At the DFT (r2SCAN) level, Zr2Ti5Ni2Al (#127) shows a Vzz at the Zr nucleus of -4.46 ×10²¹ V/m², an asymmetry parameter η of the Zr EFG tensor of 0.31, a size of the Zr NMR quadrupolar coupling CQ of 19.0 MHz, a highest NQR transition frequency for Zr of 5.59 MHz, a Vzz at the Ni nucleus of 7.50 ×10²¹ V/m² and an asymmetry parameter η of the Ni EFG tensor of 0.15.

At the DFT (r2SCAN) level, Pt9Sn2Bi (#123) shows a Vzz at the Sn nucleus of -1.83 ×10²¹ V/m², an asymmetry parameter η of the Sn EFG tensor of 0.00, a Vzz at the Bi nucleus of 11.9 ×10²¹ V/m², an asymmetry parameter η of the Bi EFG tensor of 0.00, a size of the Bi NMR quadrupolar coupling CQ of 121 MHz and a highest NQR transition frequency for Bi of 20.2 MHz.

At the r2SCAN+U level, RaNiOsO6 (#149) shows a Vzz at the Ra nucleus of -12.4 ×10²¹ V/m², an asymmetry parameter η of the Ra EFG tensor of 0.00, a Vzz at the Ni nucleus of 0.97 ×10²¹ V/m², an asymmetry parameter η of the Ni EFG tensor of 0.01, a size of the Ni NMR quadrupolar coupling CQ of 3.79 MHz and a highest NQR transition frequency for Ni of 1.90 MHz.

At the r2SCAN+rVV10 level, C10H9BrO5 (#2) shows a Vzz at the Br nucleus of 79.5 ×10²¹ V/m², an asymmetry parameter η of the Br EFG tensor of 0.20, a size of the Br NMR quadrupolar coupling CQ of 593 MHz and a highest NQR transition frequency for Br of 299 MHz.